| Formula | System | Method | Remark | Result |
|---|---|---|---|---|
| GaAlAs2 (P-4m2) with O on 6.25% of the As sites (1.4×10²¹ cm⁻³) | ordered alloy, periodic array of neutral dopants, at the undoped r2SCAN lattice, site symmetry mm2, no spin-orbit coupling | TASK on r2SCAN geometries | not checked against measurements; another form is close in energy, and other methods may prefer it | magnetic moment per dopant 1 μB; magnetic moment on O 0.03 μB; magnetic moment on O's neighbors 0.34 μB |
| crystalline InGaZnO₄ (R3m) at a substitutional Re doping level of 1.4×10²¹/cm³ (Ga-site fraction 11.1%) | Ga and Zn on separate crystal planes, periodically arranged neutral dopants, cell fixed to the undoped r2SCAN one, site point group m, spin-orbit interaction omitted | TASK on r2SCAN geometries | not checked against measurements; another form is close in energy, and other methods may prefer it | magnetic moment per dopant 4 μB; magnetic moment on Re 3.11 μB; magnetic moment on Re's neighbors 0.24 μB |
| crystalline Si₃Ge (P-4m2) with 3.8×10²⁰ cm⁻³ of N impurities at 3.12% Ge-site occupancy | ordered alloy, periodic neutral dopants, undoped r2SCAN lattice, site symmetry m, no SOC | TASK on r2SCAN geometries | not checked against measurements; another form is close in energy, and other methods may prefer it | magnetic moment per dopant 1 μB; magnetic moment on N 0.05 μB; magnetic moment on N's neighbors 0.28 μB |
| AlN (P63mc) with S on 1.39% of the N sites (6.7×10²⁰ cm⁻³) | periodic array of neutral dopants, at the undoped r2SCAN lattice, site symmetry m, no spin-orbit coupling | DFT (r2SCAN) | not checked against measurements | magnetic moment per dopant 1 μB; magnetic moment on S 0.00 μB; magnetic moment on S's neighbors 0.12 μB |
| Pb-doped InGaZnO₄ (R3m, 6.25% of Ga sites, 7.7×10²⁰ cm⁻³) | Ga and Zn ordered into separate layers, periodic impurities in the neutral charge state, lattice vectors from r2SCAN before doping, SOC off | DFT (r2SCAN) | not checked against measurements; its carriers are neither clearly free nor bound | magnetic moment per dopant 0.93 μB; magnetic moment on Pb 0.24 μB; magnetic moment on Pb's neighbors 0.49 μB |
| AlN:Sn (P6_3mc, N_Sn = 6.7×10²⁰ cm⁻³, substitutional on 1.39% of the Al sublattice) | neutral dopants in a periodic supercell, undoped r2SCAN lattice parameters, without SOC | LAK on r2SCAN geometries | not checked against measurements | magnetic moment per dopant 1 μB; magnetic moment on Sn 0.18 μB; magnetic moment on Sn's neighbors 0.47 μB |
| crystalline AlP (F-43m) containing 6.25 O_P impurities per hundred P sites (1.5×10²¹ cm⁻³) | periodic impurity array (q = 0), undoped r2SCAN latt. params., site sym. 3m, w/o SOC | HSE06 on r2SCAN geometries | not checked against measurements | magnetic moment per dopant 1 μB; magnetic moment on O 0.05 μB; magnetic moment on O's neighbors 0.16 μB |